Calculated properties

At the r2SCAN on a learned potential's geometries level, one fluorine atom introduced into the amorphous W<sub>64</sub>B<sub>20</sub>N<sub>16</sub> structure (average over structural realizations) (remark: a learned potential made the glass; too high, as those sites weren't relaxed in DFT) shows a median energy of its other sites above the most stable of 3.36 eV.